Computed values

Task: estimate the r2SCAN+rVV10 result for cleavage on the (0001) plane of WSe2 in P63/mmc (2H polytype, cut between atomic planes 3.25 Å apart, with Se outermost on both sides).
Answer: traction at a rigid opening displacement of 1.05 Å 1.54 GPa, traction at a rigid opening displacement of 1.4 Å 1.25 GPa, traction at a rigid opening displacement of 1.9 Å 0.86 GPa, traction at a rigid opening displacement of 2.6 Å 0.50 GPa and traction at a rigid opening displacement of 3.6 Å 0.26 GPa

Q: What does r²SCAN give for oxygen-vacancy–hydrogen complex near the interface of an amorphous HfO₂ film on amorphous SiO₂ (distance from interface 1 into the amorphous HfO₂: 0.3 Å) (remark: one site in one model; its depth differs with its charge; not checked against measurements)?
A: The energy to release H to an interstitial site 4.0 Å into amorphous SiO₂, Fermi level at the CBM of amorphous HfO₂ is 1.28 eV.

Task: estimate the r2SCAN+rVV10//rev-vdW-DF2 result for the Rh₂Si (012) surface in No. 62 (outer planes as cut: Rh/Rh/Rh/Rh at depths of 0.0/0.1/0.7/0.8 Å, axes: 5.5 × 3.9 × 7.4 Å) (remark: not checked against measurements).
Answer: work function 4.66 eV

Q: What does r2SCAN+rVV10 give for the etch step (*Si)2SiF2 → the surface without it + SiF2(g) (SiF2 leaving; once the site has reacted with 1 F2) on silicon (100)-(2×1) with a single fluorine on each dimer atom (1.18 nm² supercell) (remark: this method missed its lab check on desorption)?
A: The energy change of reaction through to fully separated products is 3.32 eV and the E_des of the gaseous product is 0.50 eV.